Formula; System; Functional; Remark; Energy of the parent bulk crystal relative to the bulk monoclinic (P21/c) phase [meV per cation]
free-standing (111) slab of polar orthorhombic (Pca21) ZrO2 with 5 cation layers; polar along c, each face carrying 1 HF per 46 Å² surface cell; LDA on r2SCAN+rVV10 geometries; not checked against measurements; 40.1
T-phase (P42/nmc) HfO2 (101) film with 5 layers of metal ions and vacuum on both sides; indices based on a 3.6 × 3.6 × 5.2 Å unit cell, F substituted for 4 O per 45 Å² on each face, 2 F per O removed; LDA on r2SCAN+rVV10 geometries; not checked against measurements; 114.6
T-phase (P42/nmc) Hf0.5Zr0.5O2 (112) film with 8 layers of metal ions and vacuum on both sides; planes indexed in a 3.6 × 3.6 × 5.2 Å lattice, alternating hafnium and zirconium planes, 2 F replacing oxygen at each of 1 site(s) per 37 Å² per face; r2SCAN+rVV10; not checked against measurements; 94.9